Computed values

[ωB97M-V//ωB97X-D3(BJ)] the gas-phase dissociative ionization e⁻ + IrF2Cl2 → IrFCl2 + F⁺ + 2 e⁻ (remark: not checked against measurements): thermochemical threshold energy at 0 K = 20.68 eV